First-principles data

| crystal | functional | remark | O* coverage [ML] |
|---|---|---|---|
| oxygen adsorbed on W(110) after dosing 2 L O₂ at 600 K | kinetic Monte Carlo on PET-MAD (a learned potential) | - | 0.41 |
| oxygen on Ru(0001), after 1000 L of O2 at 250 K | kinetic Monte Carlo on PET-MAD (a learned potential) | - | 0.91 |
| oxygen adsorbed on Rh(111) after dosing 30 L O₂ at 600 K | kinetic Monte Carlo on the mean of r2SCAN and BEEF-vdW | - | 0.47 |
| oxygen on a monolayer of Pt on Ru(0001), after 1000 L of O2 at 250 K | kinetic Monte Carlo on BEEF-vdW (Quantum ESPRESSO) | - | 0.00 |
| O/Pt(111) at +2% strain after exposure to 1000 L of O₂ at 250 K | kinetic Monte Carlo on BEEF-vdW (Quantum ESPRESSO, lattice side: 17, runs: 4) | - | 0.28 |
| oxygen adsorbed on Pd(111) after dosing 30 L O₂ at 400 K | kinetic Monte Carlo on BEEF-vdW (VASP) | - | 0.001 |
| oxygen adsorbed on V(110) after dosing 3 L O₂ at 250 K | kinetic Monte Carlo on PET-MAD (a learned potential) | - | 0.58 |
| oxygen on a monolayer of Pd on Au(111), after 300 L of O2 at 300 K | kinetic Monte Carlo on r2SCAN (our DFT code) | - | 0.23 |
| oxygen adsorbed on Re(0001) after dosing 14 L O₂ at 400 K | kinetic Monte Carlo on r2SCAN (our DFT code, runs: 64) | - | 0.30 |
| oxygen adsorbed on Co(0001) after dosing 30 L O₂ at 400 K | kinetic Monte Carlo on the mean of r2SCAN and BEEF-vdW | a bulk oxide is more stable | 0.34 |
| O* on Pt_ML/Ir(111) after O₂ exposure (10 L, T = 450 K) | kinetic Monte Carlo on r2SCAN (VASP) | - | 0.00 |